DFT results

tetragonal AgGaSe$_2$ [P-4m2] | HSE06 (remark: doubtful: it includes the strain energy of another functional's geometry) | energy per atom referenced to the I-42d structure 33.51 meV atom⁻¹
monoclinic InGaSe$_3$ [Cc] | r2SCAN | lattice parameter a 6.984 angstrom | lattice constant b 12.07 angstrom | unit-cell edge length c 7.004 angstrom | mass density 5.082 g/cc | avg. NN distance r$_{NN}$ 2.426 angstrom | conventional unit-cell parameter β 111.1 °
δ-AuSn [P6$_3$/mmc], +1% uniaxial strain parallel to [11-20] | HSE06 | theoretical bandgap energy 0.00 eV; vs experiment: unstrained AuSn (B8_1, P63/mmc): band gap = 0 eV (a metal, no gap)
rhombohedral Li$_4$SSe [R-3m] | PBEsol | lowest Γ-point phonon frequency excluding acoustic modes (imaginary reported as negative) 111.3 cm-1 | average high-frequency dielectric constant 4.207 | long-wavelength refractive index n$_∞$ averaged over polarisation directions 2.051 | birefringence (n$_e$ − n$_o$) -0.005